First-principles data

Formula & System & Functional & Remark & Vertical transition level relative to the valence band maximum of In$_{0.5}$Ga$_{0.5}$As, q = 0 → -1 [eV] & Energy gained by relaxing the defect in charge state -1 from the geometry of charge state 0 [eV] & Vertical transition level relative to the valence band maximum of In$_{0.5}$Ga$_{0.5}$As, q = -1 → 0 [eV] & Energy gained by relaxing the defect in charge state 0 from the geometry of charge state -1 [eV] & ΔQ = (Σ m$_i$ ΔR_i²)^½ between charge states 0 and -1 [amu^½ Å] \\
\hline
As• defect bonded to one each of Al, Ga and In near the Al$_2$O$_3$/In$_{0.5}$Ga$_{0.5}$As(001) (As-terminated) interface & 1.1 Å into the In0.5Ga0.5As from interface 1, the upper As-terminated (001) face of In0.5Ga0.5As against Al2O3 & HSE06 & one site in one model; one charge is only metastable; this method failed its lab check on Si and SiC & 1.11 & 0.50 & -0.14 & 0.76 & 10.0 \\